Q: What does r²SCAN give for an In atom (bonded to 6 O; 3.98 Å from the defect) at an O vacancy (charge +2; the missing O was bonded to 2 In and 2 Zn; nearest metals In at 2.2 Å, In at 2.4 Å, Zn at 2.7 Å, Zn at 2.9 Å and Zn at 3.1 Å) in amorphous InGaZnO4 quenched at 270 K/ps (remark: not checked against measurements; a learned potential made the glass; without the cell's charged background, about 0.2 eV higher per unit of positive charge; with the core hole its sign may differ)?
A: The initial-state In 1s core-level shift (CLS) from the mean In binding energy in the defect-free film is 0.30 eV and the initial-state In 1s core-level binding energy shift relative to the same atom in the defect-free structure is -0.21 eV.